Computed values

(N, Ag)-codoped Cu2O (10^15 and 10^20.7 cm⁻³, respectively) grown at 1100 °C and an anion share of 0.85 by our DFT code (r2SCAN) -> acceptor ionization energy 0.160 eV, solute supersaturation Δμ -0.00448 eV
negatively charged NV center in diamond with a cap germanium atom at a strain of (+2, +2, +2)% by ΔSCF r2SCAN with Berry-phase dipoles -> Stark dipole (z component) 1.77 D
Rb2Sn2O3 (I2_13) by hybrid DFT (HSE06) -> calculated VBM–CBM gap 2.12 eV
Zr3Te (I-4), (001) slab by DFT (r2SCAN) -> specific surface energy 1.28 J/m^2
K2Na3La3O7 (P3m1) by DFT (r2SCAN) -> V/N 17.9 Å³ per atom
Os2Ir2Pt (P3m1) by DFT (r2SCAN) -> enthalpy of formation 0.04 eV/atom
LiAgO2 (C2/m), (10-1) slab by r2SCAN+rVV10 -> ionization energy 6.32 eV
Li2MgOF2 (I4/mmm) by DD-r2SCANH -> calculated VBM–CBM gap 10.41 eV
EuPd2PtP (P4/nmm), (100) slab by RPBE -> RPBE E_ad(CH3) 0.50 eV, carbon adsorption energy calculated with the RPBE functional 2.94 eV, relative adsorption energy E_ad(C) − E_ad(CH3) at the RPBE level 2.44 eV
CN bound to the Si face of β-SiC(111) by VASP (PBE) -> energy of grafting 0.430 eV per site, depth of the valence band maximum below the vacuum level 10.5 eV, surface electron affinity 9.19 eV
configuration 09539b of the AlN defect in the −1 charge state, with 2 Al removed and 1 B, 1 Sc and 1 H inserted by our DFT code (PBEsol) -> net change in energy since the start -2.12 eV
Ru: the Ru(0001) surface with 1 O and 2 H added, structure a38666 by our DFT code (PBEsol) -> net change in energy since the start -0.28 eV
Cs2PdF6 (Fm-3m), H interstitial (H_i) by the study of a defect (r2SCAN+rVV10, against HSE06's band edges) -> defect formation energy at mid-gap under the most favorable growth conditions 0.87 eV, formation energy of H_i⁺ at the VBM relative to H2 gas -2.00 eV
threefold-coordinated oxygen vacancy adjacent to Al in polar HfO2 at Δμ(O) = −4 eV by hybrid DFT (HSE06) -> trap depth of the first electron 1.74 eV, E_rel (first electron) 1.18 eV, binding energy E_bind 1.33 eV
ITW SiO2 (0 CH2 linkages) by our DFT code (rVV10) -> elastic modulus under isotropic strain 14.8 GPa, static dielectric constant 3.42, E_b(H2O) 42.2 kJ/mol
ThN2H2 (P2_1/c), (10-1) slab by r2SCAN+rVV10 -> specific surface energy 0.87 J/m^2